Simulation summary

crystal  case  theory  remark  mean bond distance of the stretching bonds [Å]  longitudinal interatomic force constant (Cartesian IFC) of the bond [eV/Å²]  portion of the band attributable to the stated motion [%]
amorphous SiO$_2$ slab bearing 4.1 OH per square nanometer of surface  band of the Si-O stretch of OH bonded to Si (mixed with the motion of the slab's own bonds; Si-O stretch of O bonded to Mo and Si; the higher in wavenumber of 2 such; 4 modes per cell) at the reacting site after the step O-H* + O-MoOCl3* → (O)2MoOCl2* + HCl (earlier: MoOCl4 binds at O-H and loses Cl as HCl), 1.5 nm² cell  r2SCAN+rVV10  one small patch, and a learned potential made the glass; the product may have lower forms  1.611  29.5  56